Calculated properties

compound  space group  system  method  remark  result  experiment
the aqueous equilibrium [TaCl(OH)4(H2O)] + Cl⁻ + H⁺ ⇌ [TaCl2(OH)3(H2O)] + H2O  -  -  r2SCAN-D4/SMD//B3LYP-D4 with 12 explicit outer waters  not checked against measurements, and ωB97M-V/SMD's mean absolute error on binding constants is 1.8 log units  decimal logarithm of the equilibrium constant K at 25 °C -5.8  -
the gas-phase reaction PF3 → PF2 + F  -  -  a collision-limit estimate on ωB97M(2)//PBE0-D3(BJ) with Lindemann falloff  not checked against measurements  log10 of an upper bound on the rate constant in s⁻¹ at 300 °C, in 100 Pa of N$_{2}$ -35.9  -
clean Mo(110) surface  -  reaction C2H3O* → CH3* + CO* at a full inhibitor layer of acetic acid (bound by AcOH → C2H3O* + O* + ½ H2; 3.9 per nm²), A = 1.54 nm² per cell  rev-vdW-DF2//r2SCAN+rVV10  r2SCAN+rVV10 missed its lab check on layers' densities and losses  energy barrier 1.31 eV  -
orthorhombic perovskite BaCeO$_{3}$  Pnma, #62  -  HSE06 on r2SCAN+rVV10 geometries  -  calculated bandgap energy 4.1 eV  band gap = 3.2 eV (perovskite)
p(2×2) asymmetric-dimer reconstruction of clean Si(100)  -  surface Si atom (bonded to 3 Si, and to N of the adsorbate; 0.4 Å below the adsorbate-free surface's top heavy atom) beside reacted SiH3(NiPr2) (split into C6H16NSi (on Si) and H (on Si)), adsorption density 0.85 nm⁻²  r2SCAN ΔSCF on r2SCAN+rVV10 geometries  its lab check passed, but had no case like this; other products may be lower  Si 2p3/2 XPS binding energy referred to the vacuum level of the surface before adsorption and calibrated to a single measured peak 105.31 eV; Si 2p3/2 binding energy shift relative to the substrate peak 1.06 eV; Si 2p3/2 CLS in the initial-state approximation, relative to the substrate peak 0.98 eV; final-state (screening) contribution to the Si 2p3/2 binding energy shift from the substrate line 0.08 eV  -
elementary step CHCHCHC* → CHCHC* + CH* on the Ru/Si-terminated (110) surface of RuSi in the CsCl structure type  -  -  rev-vdW-DF2  this method missed its lab check  activation energy from the adsorbed reactant 1.54 eV  -
InSb  F$\bar{4}$3m, #216  Ga_In at the ISF on the (111) plane, charge state 0, relative to its bulk site  r2SCAN (VASP)  not checked against measurements  relative energy of the site with local hexagonal stacking 0.5 Å from the fault midplane on the cation-face side 0.022 eV; site energy at 3.3 Å from the fault center toward the anion face (hexagonal stacking) 0.021 eV; E$_{seg}$ (cubic stacking, 4.3 Å from the fault midplane toward the cation face) 0.006 eV; site energy E$_{site}$ in cubic (ABC) stacking at a distance of 7.1 Å from the central plane of the fault in the anion-face direction 0.004 eV  -
amorphous In-Ga-Zn oxide (In:Ga:Zn = 2:1:1)  -  In atom (with a share of the trapped electrons; neighbours O at 2.14, 2.21, 2.25 and 2.40 Å; nearest metal Ga at 2.89 Å; 1.68 Å from the defect) at an O vacancy (charge 0; the missing O was bonded to 2 In and 1 Ga; nearest metals Ga at 1.6 Å, In at 1.7 Å, In at 2.2 Å, Zn at 3.8 Å and In at 3.9 Å)  r2SCAN ΔSCF  not checked against measurements; a learned potential made the glass  In 3d binding energy relative to the average for indium in the defect-free film 0.06 eV  -
amorphous InGaZnO$_{4}$ with a low mass density of 5.53 g cm⁻³  -  O atom (bonded to 3 Ga; 3.93 Å from the defect) at an O vacancy (charge +2; the missing O was bonded to 1 Ga and 2 Zn; nearest metals Zn at 2.2 Å, Ga at 2.3 Å, Zn at 2.5 Å, Zn at 3.1 Å and Ga at 3.7 Å)  r2SCAN  not checked against measurements; a learned potential made the glass; without the cell's charged background, about 0.2 eV higher per unit of positive charge; with the core hole its sign may differ  initial-state O 1s binding energy relative to the average for oxygen in the defect-free film -0.04 eV; ΔE$_{B}$(O 1s, initial state) with respect to the same site in the defect-free cell 0.11 eV  -
SrAu$_{3}$Al$_{2}$  Pnma, #62  r²SCAN geometry, b < c < a setting  LAK + Boltzmann transport with a constant relaxation time  the same calculation in r2SCAN missed its lab check on Hall coefficients for a constant mean free path; a component's sign depends on the scattering that is assumed  ordinary R$_{H}$ (B ∥ a, B → 0, 295 K) 3.02 ×10⁻¹⁰ m³/C; ordinary R$_{H}$ at 295 K (H ∥ b, low-field limit, negative if electron-like) -3.85 ×10⁻¹⁰ m³/C; low-field ordinary Hall coefficient R$_{H}$ at 295 K for B ∥ c -2.82 ×10⁻¹⁰ m³/C; directionally averaged low-field Hall coefficient R$_{0}$ at T = 295 K -1.22 ×10⁻¹⁰ m³/C  -
pristine C54 TiSi$_{2}$(001)  -  surface Si atom (bonded to Si, and to 3 O of the adsorbate; 0.5 Å above the adsorbate-free surface's top heavy atom) beside reacted O3 (split into 3 × O (on Si and Ti)), adsorption density 0.64 nm⁻²  r2SCAN on r2SCAN+rVV10 geometries  the thin slab distorts; the surface is metastable, as it has a lower form; other products may be lower  ground-state QTAIM charge of Si 2.43 e; Si Bader charge (core-hole state, incl. hole charge) 2.10 e  -
gas-phase dissociative ionization e⁻ + Nb(NtBu)(NEt2)3 → Nb(NtBu)(NEt2)2⁺ (rearranged) + NEt2 + 2 e⁻  -  -  ωB97M-V//ωB97X-D3(BJ)  not checked against measurements  thermochemical threshold E$_{th}$(0 K) 9.14 eV  -
BBB* dissociation to B2* + B* on the (110) face of the γ phase of TiAl, Al-terminated  -  -  rev-vdW-DF2  the saddle has no imaginary mode on a rigid slab; the surface itself rearranges  stretched B–B distance of the dissociating bond in the transition state 2.50 Å; zero-point vibrational energy correction to the forward reaction barrier -0.07 eV  -
non-crystalline In–Ga–Zn oxide with [In]:[Ga]:[Zn] = 5:1:6  -  hydroxyl's H at an O vacancy holding two H (charge +2)  LAK on r2SCAN geometries  such values missed their lab check, which had only other elements; a learned potential made the glass; some sites include a lasting rearrangement of the glass  mean magnitude of the ²H quadrupolar coupling constant C_Q over 4 sites 0.151 MHz; magnitude of the ²H NQCC C_Q, lowest of 4 sites 0.106 MHz; ²H C_Q magnitude (max. of 4 sites) 0.177 MHz; ²H NQCC (C_Q) magnitude scatter (1σ, N = 4 sites) 0.031 MHz  -
Au  Fm$\bar{3}$m, #225  under uniaxial tension along [100], all other stress components relaxed  r2SCAN  -  volume change at 1% tensile strain 0.1 %; volume change at 2.5% tensile strain 0.2 %; volume change at 5% tensile strain 0.6 %; volume change at 7.5% tensile strain 1.2 %  -
clean Rh(111) surface  -  O atom (in CO; bonded to C) of the adsorbed product of the step Ru(dmbd)(CO)3 → Ru(dmbd)(CO)2* + CO* (dmbd = 2,3-dimethylbutadiene), adsorption density 1.01 nm⁻²  r2SCAN ΔSCF on r2SCAN+rVV10 geometries  not checked against measurements; the product may have lower forms  O 1s binding energy plus the adsorbate-free surface's work function, minus the 1s binding energy of O bonded to C in gas-phase Ru(dmbd)(CO)$_{3}$ -3.64 eV; initial-state part of the O 1s shift (relative to O bonded to C in gaseous Ru(dmbd)(CO)3, after adding the adsorbate-free surface's work function) -0.63 eV; final-state (screening) part of the O 1s shift (relative to O bonded to C in gaseous Ru(dmbd)(CO)3, after adding the adsorbate-free surface's work function) -3.01 eV  -